| crystal | system | method | d_W-O (new bond, final state) [Å] |
|---|---|---|---|
| hydroxylated β-Ga2O3 substrate, (010) face, OH site density 5.8 nm^-2 (terminal) and 5.8 nm^-2 (bridging) | reaction O-H* + WF6 → O-WF5* + HF (first ligand exchange), surface cell area 1.37 nm² | r²SCAN+rVV10 | 1.79 |